At the HSE06@PBE level, Zn3SSe2 [#36] shows a calculated lowest direct band-gap energy E_dir of 2.738 eV.
According to HSE06@PBE, GeSiO4 [Cmmm] has a calculated lowest direct band-gap energy E_dir of 4.896 eV.